DFT results

Q: What does MACE-MPA-0 (machine-learned potential) give for the strontium scandium ruthenium oxide Sr2ScRuO6 [Fm-3m] (remark: not the ground state)?
A: The Voigt–Reuss–Hill shear modulus is 75.91 GPa, the Young's modulus (Voigt–Reuss–Hill average) is 194.8 GPa, the elastic stiffness c11 is 277.9 GPa, the elastic stiffness c12 is 85.31 GPa, the elastic stiffness c44 is 64.69 GPa and the polycrystalline Poisson's ratio ν (Hill average) is 0.283.